compound; space group; system; theory; remark; result
hafnium(IV) silicate (HfSiO4); I41/amd; (P_Si + Si_Hf) complex, defect charge +1, Cs point symmetry; PBEsol at r2SCAN's lattice; the structure may be metastable in r2SCAN; interatomic distance d_P–O from the defect P, averaged over 4 adjacent O atoms 1.545 Å
bixbyite diindium trioxide; -; (Ga_In + N_O) complex, q = +1, 6-fold coordinated In site, host In–O bond lengths 2.13–2.23 Å; r²SCAN; such values missed their lab check; "initial-state chemical shift of the oxygen 1s binding energy for one atom 1.8 Å from the centre of the defect, referenced to the perfect lattice 1.41 eV; initial-state chemical shift of the oxygen 1s binding energy for one atom 2.4 Å from the centre of the defect, referenced to the perfect lattice 0.77 eV; average change in oxygen 1s binding energy from its perfect-crystal value for 2 atoms 2.5 Å from the defect center (initial-state approximation) 0.31 eV; initial-state chemical shift of the oxygen 1s binding energy for one atom 2.7 Å from the centre of the defect, referenced to the perfect lattice 0.80 eV; initial-state chemical shift of the oxygen 1s binding energy for one atom 3.6 Å from the centre of the defect, referenced to the perfect lattice 0.61 eV; average change in oxygen 1s binding energy from its perfect-crystal value for 2 atoms 3.8 Å from the defect center (initial-state approximation) 0.17 eV"
Si3N4 (amorphous, surface F: 4.3 nm⁻², surface NH: 4.3 nm⁻²); -; etch step (*N)3SiF + HF(g) + HF(g) → (*N)2SiF2 + *NH + HF(g) (HF breaking the Si-N back bond, with a second HF as the proton's relay), cleavage of the 1.80 Å bond of the Si initially coordinated by F at 1.58 Å and N at 1.73, 1.77 and 1.80 Å, cell area 1.16 nm²; transition-state theory on HSE06-D3(BJ)//r2SCAN+rVV10; "r2SCAN+rVV10 missed its lab check on barriers; a lower path may exist; its edge-sharing tetrahedra may be unusually reactive; one patch of a glass that a learned potential made; one site of one small amorphous model; the surface is metastable, as it has a lower form"; "log10 of the elementary-step rate constant in s⁻¹ from the adsorbed state at T = 25 °C -14.4; log10 of the elementary-step rate constant in s⁻¹ from the adsorbed state at T = 250 °C -3.4; log10 of the elementary-step rate constant in s⁻¹ from the adsorbed state at T = 600 °C 2.4"
otherwise Cl-terminated Ge(001)-(2×1); -; "reaction GeCl2(g) → GeCl2* (addition to dangling bonds; the Ge atom bridges the two sites) at the two atoms of one dimer (bare Ge and bare Ge), 2.56 nm² simulation cell"; rev-vdW-DF2//r2SCAN+rVV10; "not checked against measurements; one of the step's bonds has already formed"; reactant adsorption energy (negative if bound) -0.39 eV
hydroxylated β-Ga2O3(010), with 5.8 terminal OH and 5.8 bridging OH per nm²; -; Zn atom (bonded to 4 O of the surface) of the adsorbed product of the step O-H* + O-ZnEt* → (O)2Zn* + C2H6 (earlier: ZnEt2 binds at O-H and loses Et as C2H6), coverage 0.73 per nm²; r2SCAN on r2SCAN+rVV10 geometries; the product may have lower forms; "Zn Bader charge (ground state) 1.32 e; Bader charge of Zn with the core hole (hole charge included) 1.93 e; Bader electrons gained by the adsorbate upon core-hole creation (overestimates the charge transfer) 0.39"
molybdenum (Mo); Im-3m; ordered alloy with copper at a site fraction x = 1/16 on the molybdenum sublattice, Mo15Cu (Pm-3m), neutral cell; r²SCAN; -; average lattice parameter a referred to the host unit cell 3.139 Å
α-cristobalite SiO2(101) with 4.9 Q³ silanols/nm²; -; "surface O atom (bonded to Si, and to Sb of the adsorbate; 0.3 Å below the adsorbate-free surface's top heavy atom) beside the adsorbed product of the step O-Sb(OEt)2* + H2S → O-Sb(OEt)(SH)* + EtOH (earlier: Sb(OEt)3 binds at O-H and loses OEt as EtOH), coverage = 0.61/nm2"; r2SCAN ΔSCF on r2SCAN+rVV10 geometries; "its lab check passed, but had no case like this; the product may have lower forms; less sure, as electrons probably drifted into a level that the hole pulls down"; "O 1s binding energy (referenced to the vacuum level of the adsorbate-free surface, calibrated to one measured line) 537.09 eV; O 1s chemical shift referenced to the substrate's own O 1s line -0.89 eV; ΔBE_final(O 1s) vs. substrate peak -0.69 eV"
diffusion of subsurface O toward the Si-terminated tetragonal WSi2(112) surface; -; 4.8 O/nm² adlayer (4/cell), weakest-bound atom, 2.15–4.3 Å deep → subsurface ≤ 2.15 Å deep, most stable site of each range, rest on the surface; BEEF-vdW + harmonic transition-state theory on rescaled rev-vdW-DF2 geometries and vibrations; "not checked against measurements; a lower route may have been missed"; "decadic logarithm of the 200 °C rate coefficient in s⁻¹ 5.4; decadic logarithm of the 300 °C rate coefficient in s⁻¹ 6.7; decadic logarithm of the 400 °C rate coefficient in s⁻¹ 7.7"
Pbcn-phase HfO2 with Al and Nb substituting 6.25% and 6.25% of the cations, respectively; -; in-plane lattice fixed to the polar phase's (001) plane at -2% biaxial strain, most stable orientation of this phase, one Hf28Al2Nb2O64 special quasirandom structure; LDA; not checked against measurements; energy difference from the polar Pca2_1 film, E − E_film(Pca2_1) 46.8 meV per formula unit
Ir(111), with a quarter layer of O in fcc hollows (2×2); -; "band of the C-C stretch of CH bonded to two C and Pt (mixed with the bend of CH bonded to two C and Pt; the higher in wavenumber of 2 such; one mode per cell) at the reacting site after the step Pt(MeCp)Me3 → C9H15Pt* + H* (Pt(MeCp)Me3 dissociates at a C-H bond of the ring's methyl), 1.0 nm² cell"; r2SCAN+rVV10; "such values missed their lab check in r2SCAN+rVV10; the product may have lower forms"; "harmonic wavenumber 1495 cm⁻¹; harmonic frequency with H replaced by D 1448 cm⁻¹"
monoclinic hafnium(IV) oxide; P21/c; (C_O + Sr_Hf) complex, most stable configuration of each charge state; HSE06; "the pair may not be bound; its two charges lie on unlike sites or axes; not checked against measurements"; "(3-/2-) level relative to the valence band maximum 3.97 eV; pressure coefficient of ε(-2/-3) − EV 18 meV/GPa; d[EC − ε(-2/-3)]/dP -18 meV/GPa"
gaseous SbI2; -; name: antimony diiodide; binary-encounter-Bethe (BEB) theory on G0W0 levels//ωB97X-D3(BJ); not checked against measurements; position of the maximum in the electron ionisation cross-section 50 eV
NH-terminated TiN(111) (1 ML of NH on the sites of the next N layer); -; "C atom (bonded to 3 F and C; C-F 1.35 to 1.36 Å, C-C 1.49 Å) of intact adsorbed hexafluoroacetylacetone (enol), coverage = 1.08/nm2"; PBEsol ΔSCF on r2SCAN+rVV10 geometries; "not checked against measurements; an idealized termination; a bond of the surface opens"; core-level C 1s binding-energy shift (relative to C bonded to 3 F and C in gaseous Hhfac, 1.34, 1.34, 1.34 and 1.52 Å from its heavy neighbours, after adding the adsorbate-free surface's work function) -4.59 eV
one Cr adatom on Si(111):Cl (one Cl on each surface Si); -; -; transition-state theory on PBEsol with r2SCAN+rVV10's prefactor; "the same calculation in r2SCAN+rVV10 missed its lab check on barriers; the adatom is metastable, as it's lower once it enters or rearranges the surface; only a scale, as the barrier is under 3 kT"; adatom hop rate per path along the easy diffusion direction at 400 °C 2.3e+11 s⁻¹
polar orthorhombic HfO2 (space group Pca2_1) with 6.25% of the cations replaced by Sr and 6.25% by W; -; zero external stress, one special quasi-random Hf28Sr2W2O64 cell, domain-wall-free switching with interchange of the spacer and polar layers; r²SCAN; "the same calculation in r2SCAN+rVV10 missed its lab check; another path to the same state is lower; real films switch at far lower fields"; "intrinsic coercive field from the maximum slope of the switching path, forward 11.7 MV/cm; intrinsic coercive field from the maximum slope of the switching path, backward 9.0 MV/cm"
amorphous Ga-Zn oxide (Ga:Zn = 5:1); -; "O atom (bonded to 3 Ga; to 2 Ga without the defect; 3.46 Å from the defect) at an O vacancy holding two H (charge 0; as two H on metals; the missing O was bonded to 3 Ga; nearest metals Ga at 1.9 Å, Ga at 2.1 Å, Ga at 2.6 Å, Ga at 3.0 Å and Ga at 3.4 Å)"; LAK on r2SCAN geometries; "such values missed their lab check; a learned potential made the glass"; ¹⁷O QCC (C_Q) 4.85 MHz